Relaxed structures from a DFT study of these cases:
- bis(cyclopentadienyl)cobalt adsorbed on bare W(110)
- the reaction CoCp2 → C10H9Co* + H* (by C-H scission; CoCp2 = bis(cyclopentadienyl)cobalt) on bare W(110)

They can include metastable forms and reference structures, such as a clean host or a free molecule. Learned potentials proposed many of the starting structures, and made any amorphous part.

A slab (C10CoH10W64), relaxed in r2SCAN+rVV10 with the first 32 atoms held:
85
Lattice="10.9511 0 0 -3.6504 10.3248 0 0 0 27.5" pbc="T T F"
W 0.913 1.291 6
W 3.65 1.291 6
W 6.388 1.291 6
W 9.126 1.291 6
W 0 3.872 6
W 2.738 3.872 6
W 5.475 3.872 6
W 8.213 3.872 6
W -0.913 6.453 6
W 1.825 6.453 6
W 4.563 6.453 6
W 7.301 6.453 6
W -1.825 9.034 6
W 0.913 9.034 6
W 3.65 9.034 6
W 6.388 9.034 6
W 0 0 8.235
W 2.738 0 8.235
W 5.476 0 8.235
W 8.213 0 8.235
W -0.913 2.581 8.235
W 1.825 2.581 8.235
W 4.563 2.581 8.235
W 7.301 2.581 8.235
W -1.825 5.162 8.235
W 0.913 5.162 8.235
W 3.65 5.162 8.235
W 6.388 5.162 8.235
W -2.738 7.744 8.235
W 0 7.744 8.235
W 2.738 7.744 8.235
W 5.475 7.744 8.235
W 0.925 1.281 10.487
W 3.65 1.272 10.455
W 6.384 1.303 10.479
W 9.121 1.295 10.473
W 0.007 3.865 10.473
W 2.746 3.868 10.483
W 5.495 3.894 10.464
W 8.218 3.883 10.482
W -0.903 6.449 10.483
W 1.836 6.446 10.476
W 4.567 6.451 10.484
W 7.306 6.462 10.473
W -1.836 9.02 10.461
W 0.896 9.03 10.488
W 3.634 9.049 10.485
W 6.382 9.038 10.47
W 8.209 0.013 12.648
W -0.907 2.582 12.641
W 4.556 2.6 12.617
W 0.937 5.135 12.646
W -1.817 5.161 12.632
W 0.008 7.715 12.622
W 2.756 7.725 12.635
W 5.475 7.747 12.622
W 8.211 7.736 12.614
W 7.275 10.32 12.63
W 1.822 2.591 12.664
W 7.348 2.572 12.694
W 3.644 5.167 12.676
W 6.395 5.159 12.696
W -0.945 10.29 12.739
W 1.849 10.309 12.771
C 3.18 1.638 14.47
C 4.72 1.743 14.533
H 6.985 2.585 14.55
Co 5.697 3.429 14.81
C 2.839 0.265 14.903
H 2.554 2.447 14.894
C 5.2 0.418 14.951
C 0.415 9.866 15.037
H 6.294 6.276 15.164
H 1.935 0.015 15.44
H 0.469 8.855 15.426
H 6.123 0.246 15.486
H 3.728 5.454 15.497
C 5.973 5.345 15.616
C 4.616 4.919 15.812
C 6.82 4.394 16.246
H 7.899 4.408 16.224
C 4.65 3.721 16.578
H 3.789 3.141 16.873
C 6.004 3.394 16.853
H 6.354 2.529 17.394
